DFT results

crystal; symmetry; case; theory; remark; result
PtNi5; Cmmm, No. 65; in the CoNi5 lattice; DFT-PBEsol; without LO-TO splitting; highest optical phonon frequency at Γ 331 cm⁻¹
Y2SnSe; R-3m, No. 166; -; DFT-r2SCAN; -; "elastic stiffness constant C13 45.73 GPa; elastic stiffness constant C33 101.9 GPa; elastic stiffness constant C44 53.83 GPa; ν_H 0.266; longitudinal sound velocity v_l (polycrystalline) 4.324 km s⁻¹; v_t (polycrystal) 2.440 km s⁻¹"
Ba2NiPdO6; P-3m1, No. 164; -; DFT-r2SCAN; -; largest normal-mode wavenumber at the simulation cell's Brillouin-zone center 621.6 cm⁻¹
TiCr2; Fd-3m; -3% biaxial strain in the (001) plane; DFT-r2SCAN; -; "density of states within about 0.2 eV of the Fermi energy 0.492 states/eV per atom; total energy per atom referenced to zero strain 23.75 meV per atom; ⟨σ_∥⟩ (tension positive) -9.863 GPa"
GaSc3Se3Te3; Pm; -; r2SCAN+rVV10; -; cell volume per atom 27.8 Å^3/atom
MnAlPb; Pnma; -; HLE16; -; highest spin magnetic moment among all atomic sites 4.042 μ_B
TaVN2; P-6, No. 174; -; DFT-PBEsol; -; enthalpy of formation -1.26 eV/atom
GaSn; P-6m2, No. 187; -; PBEsol+SOC; -; density of states within about 0.2 eV of the Fermi energy 0.492 states/eV per atom
ZnGa2SiAs2P2; Fmm2, No. 42; -; DFT-r2SCAN; -; "largest normal-mode wavenumber at the simulation cell's Brillouin-zone center 450.8 cm⁻¹; energy of mixing ΔE_mix (reference states: ZnGa2SiAs4 and ZnGa2SiP4, both in space group I-42m) 8.128 meV per atom"
L12 Pt3Sn; Pm-3m, No. 221; under biaxial strain of -2% in the (001) plane; r2SCAN+SOC; -; calculated energy gap 0.00 eV
AgNi2VS4; P-42m, No. 111; +1.2% [110] uniaxial strain; DFT-PBEsol; -; total magnetic moment per atom 0.20 μB per atom
CaCdHf2O6; Imm2; -; DFT-PBEsol; -; elastic-constant Debye temperature T_D 470.4 K
K3H2F; I4/mmm, No. 139; -; AFQMC; -; cohesive energy of the solid 2.515 eV/atom
Ba2HgO3; R-3m, No. 166; -; DFT-PBEsol; -; "lowest Γ-point phonon frequency excluding acoustic modes (imaginary reported as negative) 48.51 cm⁻¹; direction-averaged optical dielectric constant 4.085; directionally averaged lattice thermal conductivity κ_L at room temperature 2.109 W/(m·K); κ_lat ⊥ c at room temperature 1.845 W/(m·K); κ_L,c(300 K) 2.636 W/(m·K); directionally averaged lattice thermal conductivity at room temperature without isotope scattering 2.113 W/(m·K)"
CuAg2In; I4/mmm; -; DFT-r2SCAN; -; "lattice parameter along the a axis 4.033 Å; length of lattice vector c 8.300 Å; ρ 9.693 g/cm^3; ⟨d_NN⟩ 2.852 Å"
n = 2 Ruddlesden–Popper Ba3Hf2S7; -; -; optB88-vdW; -; cell volume per atom 26.7 Å^3/atom
CsRbHOI; Cm, No. 8; -; SevenNet-l3i5 (machine-learned potential); without LO-TO splitting; highest optical phonon frequency at Γ 3677 cm⁻¹
LaFBrI; R3m, No. 160; -; r2SCAN+rVV10; doubtful: it includes the strain energy of another functional's geometry; enthalpy of formation -3.08 eV/atom
MgScTa; P3m1, No. 156; -; optPBE-vdW; -; enthalpy of formation 0.15 eV/atom
Ta2PtPd; Cmmm, No. 65; under biaxial strain of +1% in the (001) plane; DFT-PBEsol; -; lowest Γ-point phonon frequency excluding acoustic modes (imaginary reported as negative) 62.47 cm⁻¹
ordered Na0.5Li0.5BeAs; P-3m1, No. 164; -; DFT-PBEsol; -; "elastic stiffness constant C13 14.08 GPa; elastic stiffness constant C33 45.02 GPa; elastic stiffness constant C44 20.47 GPa; ν_H 0.198; longitudinal sound velocity v_l (polycrystalline) 5.449 km s⁻¹; v_t (polycrystal) 3.343 km s⁻¹"
ScAl2N3; Imm2; -; DFT-r2SCAN; -; electron effective mass 0.52 m_0
Na2InYIBr5; P1; -; DFT-PBEsol; without LO-TO splitting; highest optical phonon frequency at Γ 184 cm⁻¹
BaPtSn2Si; I4mm, No. 107; -; MS1; -; density of states within about 0.2 eV of the Fermi energy 0.291 states/eV per atom
TlMgGaI2Br4; C2, No. 5; -; DFT (LDA); -; electron effective mass 0.63 m_0
TiW2Mo2C5; P3m1, No. 156; -; DFT-PBEsol; -; "density of states within about 0.2 eV of the Fermi energy 0.357 states/eV per atom; DOS spin polarization near E_F 16.34 %; G_H 203.7 GPa; VRH Young's modulus 511.7 GPa; elastic stiffness constant C11 618.2 GPa; elastic stiffness constant C12 210.3 GPa"
Sm2Rh6BC; Fm-3m, No. 225; -; DFT-PBEsol; -; total magnetic moment per atom 0.98 μB per atom
Ti2PtCuAl4; Amm2, No. 38; -; DFT-HSE06; doubtful: it includes the strain energy of another functional's geometry; enthalpy of formation -0.57 eV/atom
Cr2GaC; R3m, No. 160; -; MACE-MPA-0 (machine-learned potential); -; lowest Γ-point phonon frequency excluding acoustic modes (imaginary reported as negative) 101.5 cm⁻¹
SbPTeSe2; Cm, No. 8; -; vdW-DF3-opt2; doubtful: the gap is so narrow that the bands may be crossed or inverted; calculated lowest direct band-gap energy E_dir 0.234 eV
A15 Nb3Rh; -; +1% [110] uniaxial strain; optPBE-vdW; -; "density of states within about 0.2 eV of the Fermi energy 0.813 states/eV per atom; total energy per atom referenced to zero strain 0.873 meV per atom; applied uniaxial stress (σ > 0 for tension) 1.871 GPa"
ZrNbZn6; P4/mmm; -; DFT-PBEsol; -; cell volume per atom 15.3 Å^3/atom